DFT results

Crystal & Symmetry & Case & Functional & Remark & Result & experiment \\
\hline
(110)-oriented tetragonal AlZr$_8$ surface & No. 139 & - & r2SCAN & - & workfunction 3.93 eV & - \\
ZrCuSiAs-type ZnLaAsO & - & - & r2SCAN & - & formation energy from the elements -2.09 eV per atom & - \\
(001)-oriented tetragonal CuAg$_2$AsS$_4$ surface & No. 82 & - & r2SCAN & may be polar & specific surface energy 0.85 J m-2 & - \\
rhombohedral GaMg$_2$SbO$_6$ & No. 146 & temperature: 300 & r2SCAN & - & largest eigenvalue of κ$_{lat}$ (r2SCAN, phonon BTE, T = 300 K) 11.30 W/mK; Tr(κ$_L$)/3 of the isotopically pure material at room temperature (BTE, r2SCAN functional) 11.07 W/mK; relative weight of four-phonon processes in the scattering of heat-conducting phonons at room temperature (r2SCAN Boltzmann transport) 3.3 %; thermal-conductivity-weighted median phonon mean free path at room temperature from r2SCAN BTE calculations 65.9 nm; aa component of the lattice thermal conductivity tensor at room temperature (BTE with r2SCAN force constants) 11.30 W/mK; lattice thermal cond. κ$_{latt}$ ∥ b (T = 300 K, r2SCAN, Boltzmann eq.) 11.30 W/mK & - \\
Ga₁₂MnY₄ & Im3̄m, cubic & - & r2SCAN & - & median-to-maximum ratio of the plasma frequencies along the three principal axes 1; fraction of incident solar radiation absorbed by a flat surface 34 %; daylight transmittance at a film thickness of 10 nm 16 %; plasmonic quality factor −ε$_1$/ε$_2$ at 300 nm 0.57; reflectance R at λ = 300 nm 58 %; reflectance difference between polarizations at 300 nm 0 points & - \\
tetragonal Al$_2$CTe & No. 122 & - & Boltzmann equation in r2SCAN & - & Wigner coherence term as a fraction of the total lattice thermal conductivity at room temperature (r2SCAN, Boltzmann transport) 0.81 %; ratio of κ$_L$ in the most conductive direction to that in the least conductive at room temperature (Boltzmann transport, r²SCAN) 1.16; κ$_{lat}$ along the lowest-conductivity axis (T = 300 K, BTE, r²SCAN) 19.50 W/mK; mean relative spectral width of the phonon modes at room temperature from Boltzmann transport theory at the r²SCAN level 0.49 %; Tr(κ$_L$)/3 at room temperature from DFT (r2SCAN) and the Boltzmann transport equation 20.55 W/mK; r2SCAN orientationally averaged lattice thermal conductivity κ$_{lat}$ for 20 nm grains at room temperature 4.23 W/mK & - \\
triclinic Nb$_3$Bi$_7$Ba$_{10}$O$_{30}$ & No. 2 & - & r2SCAN+rVV10 & - & formation energy from the elements -2.49 eV per atom & - \\
(10$\bar{1}$0)-oriented hexagonal SnZr$_2$N surface & No. 194 & - & r2SCAN & - & specific surface energy 1.27 J m-2 & - \\
monoclinic Ni$_3$Fe$_2$ & No. 12 & - & r2SCAN & - & imaginary part of the interband dielectric function averaged over 800–2500 nm 28.0; volume-normalized absorption cross-section of a small spherical particle in water, averaged over λ = 700–1350 nm 4.6 μm² per μm³; volume-normalized absorption cross-section of a small spherical particle in water, averaged over λ = 400–700 nm 12.7 μm² per μm³ & - \\
cubic BeTe & No. 216 & - & a calculation of effective masses (r2SCAN on HSE06+D3's structure, without spin-orbit coupling) & - & splitting between the spin-up and spin-down valence band maxima 0.00 eV & - \\
PrPd2Ga3 & P6/mmm & - & r2SCAN & - & r2SCAN Fermi-surface spread of the superconducting gap Δ$_k$, including any spin-orbit correction 99 %; intrinsic London penetration depth from r²SCAN, with any correction for spin-orbit coupling 43 nm; r2SCAN superconducting coherence length in the clean limit, including any spin-orbit correction 545 nm; λ⟨ω²⟩ (r2SCAN, with any SOC correction) 94 meV²; logarithmic moment ω$_{log}$ of the Eliashberg spectral function at the r2SCAN level, after any spin-orbit correction 11.8 meV & - \\
double perovskite BiLaSr$_2$O$_6$ & - & - & r2SCAN & - & bulk modulus B$_0$ 117 GPa & - \\
ZrSiO4 & I41/amd & - & r2SCAN & - & mass density 4.63 g/cm3; signed distance to the hull of all other phases (positive above) -41 meV/atom; E$_{coh}$ 7.02 eV per atom & density = 4.7 g/cm³ (zircon, mineral) \\
Sr2AlH7 & C2/c & - & Boltzmann equation in r2SCAN & - & Wigner coherence term as a fraction of the total lattice thermal conductivity at room temperature (r2SCAN, Boltzmann transport) 9.50 %; lattice thermal conductivity anisotropy κ$_{max}$/κ$_{min}$ at room temperature (r2SCAN) 1.39; r2SCAN phonon thermal conductivity κ$_{ph}$ in the direction of poorest heat conduction at room temperature 2.78 W/mK; mean relative phonon linewidth at room temperature (r2SCAN) 3.0 %; Tr(κ$_L$)/3 at room temperature from DFT (r2SCAN) and the Boltzmann transport equation 3.22 W/mK & - \\
(100)-oriented orthorhombic Al$_5$Cu$_5$Sr$_2$ surface & No. 65 & - & r2SCAN & - & specific surface energy 1.17 J m-2 & - \\
orthorhombic FeGd$_3$O$_6$ & No. 36 & - & r2SCAN+rVV10 & - & minimum optical vibrational frequency 75 1/cm & - \\